With N12, we obtain for Pb6 S5(110) (space group #12) (17.6 Å thick) a vacuum work function of 2.78 eV.
Calculations on Cu4 Ge1 Mg2 Se8 Si1 (space group #38) with PBEsol yield an orientationally averaged effective hole mass (harmonic average) of 0.197 m_e.
Calculations on Cd at the In position (13-fold site) in Ga1 In8 Sn6 (space group #148) (site fraction 1/16) with PET-OMAD-S (machine-learned potential) yield a substitution energy of 0.05 eV.
Calculations on the (100) surface of La2Pd4P3 (space group I-4m2) (4.2 Å film) with HSE06 yield a D(E) averaged from about 0.2 eV below to about 0.2 eV above E$_{F}$ of 0.428 states/eV per atom.
With PET-OMat-S (machine-learned potential), we obtain for Al1 Ga3 In1 Sb5 (space group #8) a lowest zone-centre optic mode frequency (negative when imaginary) of 38.38 cm⁻¹.
Calculations on Li substituting for Cd in Ca5Cu2Cd (space group Fmmm) (1 in 4) with r²SCAN yield a substitution energy of 0.96 eV.
Calculations on Ba3Pd3GaSi2Ge6 (space group Fmm2) with r²SCAN yield a D(E) averaged from about 0.4 eV below to about 0.4 eV above E$_{F}$ of 0.355 states/eV per atom and a ΔE$_{mix}$ vs. I4mm BaPdSiGe$_{2}$ and I4mm BaPdGaGe$_{2}$ of -4.023 meV/atom.
With r²SCAN, we obtain for Li substituting for Pd (next to 2 Cu, 3 In and 7 Pd) in Pd4CuIn (space group C2/m) (1 in 24) a D(E) averaged from about 0.4 eV below to about 0.4 eV above E$_{F}$ of 0.422 states/eV per atom.
With PBEsol, we obtain for a neutral Ni vacancy defect (site 2 of 3) in Ir1 Ni5 (space group #12) (36-atom host supercell, Ir-rich regime) a ΔE$_{f}$ of 1.70 eV.
With PBEsol, we obtain for Cu1 Nb2(001) (space group #129) (9.0 Å thick) a surface energy σ of 3.13 J m-2.
With PBEsol, we obtain for Ag2 Se1(100) (space group #62) (10.5 Å thick) (remark: doubtful: the cells may differ in a second way, such as a distortion that only some of them made, so their differences needn't come from the stated change) an electron affinity (EA) of 4.84 eV.
Calculations on the (100) surface of NbPd (space group C2/m) (4.5 Å film) with HSE06 yield a vacuum work function of 4.22 eV.
With r²SCAN+D3(BJ), we obtain for a 2D form of Mo1 Se4 Ta1 (space group #6) (3-layer stack) a D(E) averaged from about 0.2 eV below to about 0.2 eV above E$_{F}$ of 0.490 states/eV per atom.
With PBEsol, we obtain for ZrTiCuAu3 (space group Imm2) a volume per atom of 16.6 A^3/atom.
With HISS, we obtain for K1 Li1 O1(110) (space group #64) (12.8 Å thick) an ionization energy of 3.78 eV.
With r²SCAN, we obtain for the (11-20) surface of HgZn4STe4 (space group R3m) (6.4 Å film) a surface energy σ of 0.24 J m-2.
Calculations on La2 Mn2 O3 Se2(100) (space group #139) (4.0 Å thick) with HSE06 (remark: not the ground state) yield an electron affinity (EA) of 2.81 eV.
With SOGGA, we obtain for I substituting for Te in Cs2NaLiTe2 (space group P-4m2) (1 in 8) a substitution energy of 0.67 eV.
With LDA, we obtain for Cu5O8 (space group F-43m) a net magnetization of 0.00 μB/atom.
With WC, we obtain for Hf3 In4 O12 (space group #1) (remark: doubtful: it includes the strain energy of another functional's geometry) an E$_{form}$ of -2.58 eV per atom.
With LDA, we obtain for Pd at the Cu position in Ag1 Cu2 P1 S4 (space group #31) (with 6.25% palladium) (remark: doubtful: the moment doesn't fit the electron count, so bands are partly filled on this k-mesh) a calculated largest gap near E$_{F}$ of 1.095 eV and a calculated energy of the lowest unoccupied state relative to the highest occupied state of 0.000 eV.
Calculations on KNa3O2 (space group Imma) with LMBJ yield a m$_{e}$* of 0.62 m_e.
With PBEsol, we obtain for Cu1 Hf1 Pd1 Si2 (space group #119) a lowest zone-centre optic mode frequency (negative when imaginary) of 105.9 cm⁻¹.
Calculations on S3 Sc6 Se2 (space group #12) with PBEsol yield an E$_{form}$ of -1.72 eV per atom.